Calculated properties

HSE06 run on substitutional F at the O site in a-InGaZnO with In:Ga:Zn = 1:4:1, at an O site originally bonded to Ga at 1.81 Å, Ga at 1.93 Å, Ga at 1.94 Å (remark: a learned potential made the glass; not checked against measurements; one site in one model; the ion has left its site, so it's more like an interstitial near a neutral vacancy) finished: transition level below conduction band (+1/-1) = -0.50 eV
rev-vdW-DF2 on r2SCAN+rVV10 geometries run on one NH3 molecule on free-standing monolayer h-BN with a triangular nine-atom hole (six B and three N) whose 9 rim atoms each carry one H (remark: r2SCAN+rVV10 missed its lab check on the few such cases measured; partly strain, at r2SCAN+rVV10's lattice constant; only a gas that has settled in a well meets a barrier) finished: energy relative to the free gas (at the transition state for passing through) = -0.186 eV
optB88-vdW//r2SCAN+rVV10 run on clean ruthenium (0001) surface, tricarbonyl(trimethylenemethane)ruthenium adsorbed on a full inhibitor layer of hexanethiol (bound by HexSH → C6H13S* + ½ H2; 5.7 per nm²), less one molecule per cell,, 1.57 nm² cell (remark: not checked against measurements) finished: molecular adsorption energy (negative if bound) = -0.79 eV
ωB97M-V//ωB97X-D3(BJ) run on gaseous Hf(SH)⁻, rearranged, anion of: (sulfanyl)hafnium finished: ground-state spin multiplicity = 1
B2GP-PLYP-D3(BJ)//ωB97X-D3(BJ) run on dissociative electron attachment to gas-phase WF3Cl yielding F⁻ and WF2Cl (remark: not checked against measurements; a ground state's spin is unsure) finished: thermochemical threshold energy at 0 K = 1.83 eV
r2SCAN on r2SCAN+rVV10 geometries run on dried a-SiO2 slab with a free OH coverage of 1.4 nm⁻² and strained Si exposed at the surface, surface Si atom (bonded to 4 O, and to N of the adsorbate; 1.5 Å below the adsorbate-free surface's top heavy atom) beside intact adsorbed 1,2,4-triazole, coverage 0.69 per nm² (remark: one small patch, and a learned potential made the glass; the surface is metastable, as it has a lower form) finished: Bader charge of Si (ground state) = 3.21 e, Bader charge of Si (with the core hole, counting its charge) = 3.32 e
LAK on r2SCAN geometries run on amorphous indium gallium zinc oxide with an atomic ratio of In:Ga:Zn = 1:2:1, H atom (neighbours Ga at 1.58 Å (which has 3 O); nearest O at 2.69 and 2.72 Å) at an O vacancy holding one H (charge 0; as H on metal; the missing O was bonded to 3 In and 1 Ga; nearest metals Ga at 2.2 Å, In at 2.4 Å, In at 2.5 Å, In at 2.6 Å and Zn at 3.1 Å) (remark: a learned potential made the glass; it may ionize in a larger cell; this form is never the stable one in HSE06) finished: net s spin on the atom (in its PAW sphere) = 0.005 electrons
r2SCAN run on Ag at the Cu(111)/Ta-terminated rock-salt TaN(111) coincidence interface, one solute atom per 0.72 nm², matched at 13:9 surface cells, rotated by 13.9°, TaN strained by -2.3% and -2.3% (remark: not checked against measurements; an idealized interface, with no sites tried inside the TaN; the partner has distorted) finished: segregation energy from a substitutional site in bulk Cu (negative if bound) (most stable site) = -0.14 eV
r2SCAN-D4//ωB97X-D3(BJ) run on electron-induced dipolar dissociation of gaseous HfCl3I into Cl⁻ and HfCl2I⁺ (remark: not checked against measurements) finished: thermochemical threshold energy at 0 K = 9.27 eV
HISS run on an O vacancy near the interface of orthorhombic Hf0.5Zr0.5O2(100) on amorphous SiO2, 3.0 Å into the orthorhombic Hf0.5Zr0.5O2 from interface 2, at a site bonded to 2 Hf + 1 Zr, Fermi level at the VBM of orthorhombic Hf0.5Zr0.5O2, against O2 molecules (remark: one site in one model; not checked against measurements) finished: formation energy (charge +2) = -3.57 eV, formation energy (charge +1) = 1.27 eV
B2GP-PLYP-D3(BJ)//ωB97X-D3(BJ) run on the gas-phase dissociative ionization e⁻ + MoSF4 → MoF4 + S⁺ + 2 e⁻ (remark: not checked against measurements) finished: thermochemical threshold energy at 0 K = 14.37 eV
binary-encounter-Bethe (BEB) theory on Hartree-Fock orbitals with an ωB97M-V threshold run on gaseous PS2, name: phosphorus disulfide (remark: not checked against measurements; its ionization threshold is unsure) finished: total electron-impact ionization cross section at 70 eV = 10.2 Å², total electron-impact ionization cross section at 100 eV = 9.44 Å², total electron-impact ionization cross section at 200 eV = 7.00 Å², total electron-impact ionization cross section at 500 eV = 3.89 Å², total electron-impact ionization cross section at 1000 eV = 2.30 Å²
ωB97X-D3(BJ) run on gaseous HfCp(OH)⁻, doublet, anion of: (cyclopentadienyl)(hydroxo)hafnium finished: shortest Hf-C distance (center to ligand) = 2.473 Å, longest Hf-C distance (center to ligand) = 2.613 Å, Hf-O distance = 1.951 Å, Cp-Hf-O angle = 177 degrees
DD-PBE0 run on interstitial O in loosely packed, low-density amorphous InGaZnO4 (5.53 g/cm³), at a site where it rests at charge 0 as a peroxide ion, with O bonded to Zn at 1.98 Å, In at 2.17 Å, and O bonded to Ga at 1.99 Å, Zn at 2.05 Å, In at 2.57 Å, Fermi level at the conduction band minimum, against ½O2 (remark: a learned potential made the glass; not checked against measurements, and a related check on crystals missed; a single hole may be bound too weakly; one site in one model) finished: formation energy (charge -1) = 0.26 eV
r2SCAN+rVV10 run on SiBr4 adsorbed on bare anatase TiO2(101), coverage 0.86 per nm², intact (remark: at best metastable, as a reacted form is lower in r2SCAN+rVV10) finished: deformation energy of the surface = 1.53 eV, deformation energy of the adsorbate = 2.50 eV, interaction energy of the deformed adsorbate and surface = -5.16 eV, nonlocal dispersion term of the adsorption energy = -0.59 eV, zero-point energy change on adsorption = 0.02 eV, highest harmonic wavenumber of the adsorbate = 802 cm-1
r2SCAN+rVV10 run on one Cl atom on free-standing monolayer h-BN with a divacancy (remark: r2SCAN+rVV10 missed the one such barrier measured; bonds of the sheet break open) finished: energy relative to the free atom (at the transition state for passing through) = -3.73 eV, energy relative to ½ Cl2 (at the transition state for passing through) = -2.44 eV, energy relative to an adatom on the pristine sheet (at the transition state for passing through) = -3.10 eV
rev-vdW-DF2//r2SCAN+rVV10 run on a-Si3N4 with 4.3 NH2/nm² and 4.3 NH/nm², bis(cyclopentadienyl)dimethylhafnium adsorbed on a full inhibitor layer of acetic acid (bound by AcOH + NH2* → C2H3O2* + NH3; 4.3 per nm²), less one molecule per cell,, 1.16 nm² cell (remark: not checked against measurements; one patch of a glass that a learned potential made; the slab has a lower form) finished: molecular adsorption energy (negative if bound) = -0.80 eV
unimolecular rate theory on r2SCAN-D4//PBE0-D3(BJ) run on gaseous Al(CH3CH(CH2)CH3)2(CH3), 10 Pa in 100 Pa of N2 (remark: the same calculation in ωB97M-V missed its lab check on main-group rates) finished: log10 of the total one-step unimolecular decomposition rate in s⁻¹ (100 °C) = 0.1, log10 of the total one-step unimolecular decomposition rate in s⁻¹ (200 °C) = 2.8, log10 of the total one-step unimolecular decomposition rate in s⁻¹ (300 °C) = 4.6, log10 of the total one-step unimolecular decomposition rate in s⁻¹ (400 °C) = 5.8, temperature at which the total one-step unimolecular decomposition rate reaches 0.01 s⁻¹ = 50 °C
RPBE on r2SCAN+rVV10 geometries run on polar Pca2_1 Hf0.5Zr0.5O2(111) slab between the (0001) faces of two ruthenium electrodes shorted together, 6 cation planes thick, ordered alloy, hcp Ru strained to fit the film, abrupt single-domain model, polarization counted from cubic fluorite, with La in place of all the outermost cations and 1/2 O removed for each outermost cation at its top interface, polarized away from the top interface (remark: the same calculation in HSE06 missed its lab check) finished: electron barrier (interface that the polarization points away from) = 2.25 eV, electron barrier (interface that the polarization points toward) = 1.75 eV, hole barrier (interface that the polarization points away from) = 1.85 eV, hole barrier (interface that the polarization points toward) = 2.35 eV
RPBE run on Al occupying a Ru site at the coincidence-site-lattice Σ9 (221)[1-10] symmetric tilt boundary in CsCl-type RuAl, one antisite atom per 0.80 nm² (remark: not checked against measurements) finished: Rice-Wang change in the work of separation per antisite atom (negative if embrittling) (antisite atom at its most stable site on either fracture surface) = -0.99 eV
HSE06 on r2SCAN geometries run on amorphous Ga-Zn mixed oxide with a molar Ga-to-Zn ratio of 1:5, Zn atom (bonded to 4 O at 1.89 to 2.01 Å), defect-free, quenched sample 1 (remark: such values missed their lab check; a learned potential made the glass) finished: quadrupole coupling C_Q of ⁶⁷Zn = -16.9 MHz
ωB97M-V//PBE0-D3(BJ) run on gas-phase reaction Rh(C5Me5)(chd) → Rh(C5Me5) + chd, chd: 1,3-cyclohexadiene (remark: not checked against measurements; unsure, as CCSD(T) disagrees) finished: bond dissociation enthalpy at 298 K = 324.2 kJ/mol, Gibbs energy of reaction at 298 K and 1 bar = 264 kJ/mol, Gibbs energy of reaction at 500 K and 1 bar = 221 kJ/mol, Gibbs energy of reaction at 700 K and 1 bar = 179 kJ/mol
r2SCAN+rVV10 run on bare Co(0001), bis(ethylcyclopentadienyl)ruthenium adsorbed on a full inhibitor layer of acetylacetone (enol) (bound by Hacac → C5H7O2* + ½ H2; 2.7 per nm²), 1.47 nm² cell (remark: not checked against measurements) finished: molecular adsorption energy (negative if bound) = -0.78 eV
ωB97X-D3(BJ) run on gaseous ZnMe(CH2tBu), name: methyl(neopentyl)zinc finished: Hirshfeld charge on the Zn atom = 0.47 e, Hirshfeld charge on the methyl ligand = -0.24 e, Hirshfeld charge on the neopentyl ligand = -0.22 e